DFT results

Crystal  Space group  Method  Density of states within about 0.2 eV of the Fermi level [states/eV per atom]
OTi  P-62m  r²SCAN+rVV10  0.109